Calculations on monoclinic Na2Ag2Br3I [C2, No. 5] with r2SCAN+D3(BJ)-ATM (remark: doubtful: it includes the strain energy of another functional's geometry) yield an excess enthalpy over a mechanical mixture of I-42m Ag4Br3I and I-42m Na4Br3I of 2.242 meV per atom.